DFT results

NiSi2 (Fm-3m, no. 225), Sb solute, chemical potentials bounded by the elemental phases or spontaneous vacancy formation, competing compounds not considered | PBEsol on r²SCAN geometries (remark: the same calculation in r2SCAN missed its lab check; this route is in doubt) | activation energy for Si-vacancy-mediated diffusion at equilibrium under Ni-rich conditions, referenced to the most stable site 0.74 eV | equilibrium activation energy Q for diffusion via Si vacancies in the Si-rich limit, measured from its lowest-energy site 1.41 eV
monoclinic (P21/c) ZrO2 with Nd on 6.25% of the cation sites and compensating vacancies on 1.56% of the O sites, clamped to the polar phase's (001) plane at 0% biaxial strain, in its own lowest orientation, one quasi-random Zr30Nd2O63 cell | r²SCAN+rVV10 | mean net Bader charge of Nd 2.19 e | mean net Bader charge of Zr 2.68 e | mean net Bader charge of O -1.34 e